compound; case; method; remark; gallium-69 contact hyperfine constant [MHz]; dipolar hyperfine coupling T(⁶⁹Ga) (A∥ = A_iso + 2T) [MHz]
wurtzite GaN; Zn–Zn defect pair (Zn(Ga)–Zn(Ga)), charge 0, spin 1, about Cs symmetry, nucleus: Ga with 4 N at 1.92 to 1.96 Å, 3.83 Å from the atom with the most spin; DD-PBE0 on HSE06 geometries; "probably depends on the cell's size; the isotropic part lacks core polarization"; -35.1; 0.81